When Al₂SrSe₄ (Cccm) is calculated with r2SCAN+rVV10 and r2SCAN, the ν of the strongest IR band is 326 cm^-1, the integrated intensity of the strongest infrared absorption band is 711 km/mol, the total infrared intensity is 2069 km/mol and the highest polar LO phonon frequency is 415 cm^-1.
When RbPbI3 (Pnma) is calculated with r2SCAN+rVV10 and r2SCAN, the ν of the strongest IR band is 59 cm^-1, the integrated intensity of the strongest infrared absorption band is 111 km/mol, the total infrared intensity is 420 km/mol and the highest polar LO phonon frequency is 124 cm^-1.
When Ti2Pt2InSb (I-42d) is calculated with r²SCAN, the ν of the strongest IR band is 213 cm^-1, the integrated intensity of the strongest infrared absorption band is 747 km/mol, the total infrared intensity is 1641 km/mol and the highest polar LO phonon frequency is 263 cm^-1.
When InAg₃F₆ (R3̄c) is calculated with r²SCAN, the ν of the strongest IR band is 415 cm^-1, the integrated intensity of the strongest infrared absorption band is 322 km/mol, the total infrared intensity is 1761 km/mol and the highest polar LO phonon frequency is 468 cm^-1.
When BiBa₃O₃Cl₃ (Pnma) is calculated with r2SCAN+rVV10 and r2SCAN, the ν of the strongest IR band is 501 cm^-1, the integrated intensity of the strongest infrared absorption band is 747 km/mol, the total infrared intensity is 3921 km/mol and the highest polar LO phonon frequency is 616 cm^-1.
When antiperovskite Sr₃SbN is calculated with r2SCAN+rVV10 and r2SCAN, the ν of the strongest IR band is 253 cm^-1, the integrated intensity of the strongest infrared absorption band is 4078 km/mol, the total infrared intensity is 4766 km/mol and the highest polar LO phonon frequency is 361 cm^-1.
Experiment gives SrS (Fm-3m) a zone-centre LO phonon of 284 cm⁻¹ (NaCl type). We ran r2SCAN+rVV10 and r2SCAN on NaCl-type strontium sulfide and found that its ν of the strongest IR band is 191 cm^-1, its integrated intensity of the strongest infrared absorption band is 692 km/mol, its total infrared intensity is 692 km/mol and its highest polar LO phonon frequency is 293 cm^-1.
When PdAgF₆ (Cc) is calculated with r2SCAN and HSE06, the ν of the strongest IR band is 554 cm^-1, the integrated intensity of the strongest infrared absorption band is 463 km/mol, the total infrared intensity is 2200 km/mol and the highest polar LO phonon frequency is 644 cm^-1.
We ran r2SCAN+U and HSE06 on Sr2FeO3Cl (P4/nmm) and found that its ν of the strongest IR band is 303 cm^-1, its integrated intensity of the strongest infrared absorption band is 1869 km/mol, its total infrared intensity is 4489 km/mol and its highest polar LO phonon frequency is 687 cm^-1.
We ran r2SCAN and HSE06 on AlB₁₂C₂ (Cm) and found that its ν of the strongest IR band is 1111 cm^-1, its integrated intensity of the strongest infrared absorption band is 714 km/mol, its total infrared intensity is 4610 km/mol and its highest polar LO phonon frequency is 1185 cm^-1.
We ran r2SCAN+rVV10 and HSE06 on EuIBr (Pnma) and found that its ν of the strongest IR band is 76 cm^-1, its integrated intensity of the strongest infrared absorption band is 51.4 km/mol, its total infrared intensity is 249 km/mol and its highest polar LO phonon frequency is 153 cm^-1.
When MoSr₃O₆ (P2₁/c) is calculated with r²SCAN, the ν of the strongest IR band is 516 cm^-1, the integrated intensity of the strongest infrared absorption band is 1448 km/mol, the total infrared intensity is 11279 km/mol and the highest polar LO phonon frequency is 707 cm^-1.
When AgCaSb (P6₃mc) is calculated with r2SCAN+rVV10 and r2SCAN, the ν of the strongest IR band is 173 cm^-1, the integrated intensity of the strongest infrared absorption band is 376 km/mol, the total infrared intensity is 584 km/mol and the highest polar LO phonon frequency is 199 cm^-1.
When MgCaBaSbAs (Cmc2₁) is calculated with r2SCAN+rVV10 and r2SCAN, the ν of the strongest IR band is 163 cm^-1, the integrated intensity of the strongest infrared absorption band is 399 km/mol, the total infrared intensity is 1454 km/mol and the highest polar LO phonon frequency is 296 cm^-1.
When Cu2ZnSiTe3S (Cm) is calculated with r²SCAN, the ν of the strongest IR band is 420 cm^-1, the integrated intensity of the strongest infrared absorption band is 482 km/mol, the total infrared intensity is 1556 km/mol and the highest polar LO phonon frequency is 436 cm^-1.
We ran r²SCAN on potassium yttrium pentafluoride (Pnma) and found that its ν of the strongest IR band is 364 cm^-1, its integrated intensity of the strongest infrared absorption band is 298 km/mol, its total infrared intensity is 1700 km/mol and its highest polar LO phonon frequency is 465 cm^-1.
When SrGa2P2 (R-3m) is calculated with r²SCAN, the ν of the strongest IR band is 292 cm^-1, the integrated intensity of the strongest infrared absorption band is 1562 km/mol, the total infrared intensity is 2330 km/mol and the highest polar LO phonon frequency is 345 cm^-1.
We ran r²SCAN on MgZn₃C₄O₁₂ (R3̄) and found that its ν of the strongest IR band is 1411 cm^-1, its integrated intensity of the strongest infrared absorption band is 7448 km/mol, its total infrared intensity is 15375 km/mol and its highest polar LO phonon frequency is 1584 cm^-1.
We ran r2SCAN+U and HSE06 on Cr₄FeMgO₈ (Cm) and found that its ν of the strongest IR band is 463 cm^-1, its integrated intensity of the strongest infrared absorption band is 1903 km/mol, its total infrared intensity is 10181 km/mol and its highest polar LO phonon frequency is 726 cm^-1.
When alpha-BP₃N₆ is calculated with r²SCAN, the ν of the strongest IR band is 1291 cm^-1, the integrated intensity of the strongest infrared absorption band is 1316 km/mol, the total infrared intensity is 14010 km/mol and the highest polar LO phonon frequency is 1403 cm^-1.
When potassium permanganate (Pnma) is calculated with r²SCAN, the ν of the strongest IR band is 962 cm^-1, the integrated intensity of the strongest infrared absorption band is 484 km/mol, the total infrared intensity is 1519 km/mol and the highest polar LO phonon frequency is 1033 cm^-1.
We ran r²SCAN on ScMgON (P4/mmm) and found that its ν of the strongest IR band is 292 cm^-1, its integrated intensity of the strongest infrared absorption band is 2681 km/mol, its total infrared intensity is 5785 km/mol and its highest polar LO phonon frequency is 714 cm^-1.
When Cr₂MgO₆ (Amm2) is calculated with r2SCAN+U and HSE06, the ν of the strongest IR band is 550 cm^-1, the integrated intensity of the strongest infrared absorption band is 2458 km/mol, the total infrared intensity is 5900 km/mol and the highest polar LO phonon frequency is 1115 cm^-1.
When ZnPrSbO (P4/nmm) is calculated with r²SCAN, the ν of the strongest IR band is 320 cm^-1, the integrated intensity of the strongest infrared absorption band is 1591 km/mol, the total infrared intensity is 3323 km/mol and the highest polar LO phonon frequency is 504 cm^-1.
We ran r²SCAN on WZnCa₂N₄ (Pmn2₁) and found that its ν of the strongest IR band is 643 cm^-1, its integrated intensity of the strongest infrared absorption band is 2164 km/mol, its total infrared intensity is 7908 km/mol and its highest polar LO phonon frequency is 925 cm^-1.
We ran r2SCAN+rVV10 and PBEsol+U on BaLa2MnSe5 (I4/mcm) and found that its ν of the strongest IR band is 129 cm^-1, its integrated intensity of the strongest infrared absorption band is 443 km/mol, its total infrared intensity is 2527 km/mol and its highest polar LO phonon frequency is 295 cm^-1.
We ran r²SCAN on SnHfSi₂O₇ (C2) and found that its ν of the strongest IR band is 872 cm^-1, its integrated intensity of the strongest infrared absorption band is 2666 km/mol, its total infrared intensity is 11579 km/mol and its highest polar LO phonon frequency is 1078 cm^-1.
We ran r²SCAN on YSr₂SbO₆ (R3̄) and found that its ν of the strongest IR band is 628 cm^-1, its integrated intensity of the strongest infrared absorption band is 1867 km/mol, its total infrared intensity is 7856 km/mol and its highest polar LO phonon frequency is 733 cm^-1.
We ran r2SCAN+rVV10 and r2SCAN on hexagonal zinc indium sulfide (P3̄m1) and found that its ν of the strongest IR band is 246 cm^-1, its integrated intensity of the strongest infrared absorption band is 677 km/mol, its total infrared intensity is 2086 km/mol and its highest polar LO phonon frequency is 397 cm^-1.
When PtZnSr₃O₆ (R3̄c) is calculated with r²SCAN, the ν of the strongest IR band is 574 cm^-1, the integrated intensity of the strongest infrared absorption band is 1473 km/mol, the total infrared intensity is 6033 km/mol and the highest polar LO phonon frequency is 647 cm^-1.
We ran r2SCAN+rVV10 and r2SCAN on TiO₇I₂ (Cmc2₁) and found that its ν of the strongest IR band is 532 cm^-1, its integrated intensity of the strongest infrared absorption band is 2910 km/mol, its total infrared intensity is 12460 km/mol and its highest polar LO phonon frequency is 883 cm^-1.
We ran r²SCAN on Sr2Pd3O8 (R-3m) and found that its ν of the strongest IR band is 480 cm^-1, its integrated intensity of the strongest infrared absorption band is 5575 km/mol, its total infrared intensity is 8370 km/mol and its highest polar LO phonon frequency is 658 cm^-1.